DFT results

Formula; Symmetry; System; Method; Remark; Result
CoTi2; -; film with its surfaces parallel to the (001) planes, about 10 Å thick ({100} on the underlying cubic axes), with Zr for the outermost Ti; HSE12s; -; net spin moment 0.57 Bohr magnetons per atom
ordered Si2.5Sn1.5C; #8; neutral Sn_Si (next to 3 Si and 1 Sn), 30-atom cell, from the pure elements; HSE06; doubtful: it includes the strain energy of another functional's geometry; formation enthalpy 0.41 eV
SnGeSSe3; P21/m; sheet, 2 layers; rVV10; -; energy of cleavage 0.40 J m⁻²
Bi4ZnMgCa2; #5; Au_Zn, 1 in 4; r²SCAN; -; mean density of states in a window of roughly ±0.4 eV centred on EF 0.192 states/eV per atom